DFT results

[r2SCAN] RuRh3Al4 (Pmmm): states at the Fermi level = 0.17 per eV per atom
[r2SCAN] Zr4BiSb (I4mm): states at the Fermi level = 0.65 per eV per atom
[r2SCAN] Zr3HfO (Pm-3m): states at the Fermi level = 0.68 per eV per atom
[r²SCAN+rVV10] Bi6AgBa3Se13 (P21/m): states at the Fermi level = 0.23 per eV per atom
[r2SCAN] Sn3In13 (Amm2): states at the Fermi level = 0.45 per eV per atom
[r2SCAN] Zn4Pd3 (R-3m): states at the Fermi level = 0.39 per eV per atom
[r2SCAN] AgCaGe2 (Pnma): states at the Fermi level = 0.25 per eV per atom
[r²SCAN+rVV10] Ca2As (I4/mmm): states at the Fermi level = 0.20 per eV per atom